Computed values

O-deficient site (V_O) with 2 H added, close to the a-HfO<sub>2</sub>/a-InGaZn<sub>4</sub>O<sub>7</sub> interface (within non-crystalline HfO<sub>2</sub>, 5.4 Å from interface no. 1) was studied in TASK (remark: one site in one model; one charge is only metastable; the passivant doesn't stay bonded at the defect; the defect moves or rebonds away from this site; the same calculation in HSE06 missed its lab check), where its transition level above valence band of amorphous InGaZn4O7 (+4/+2) equals 2.27 eV.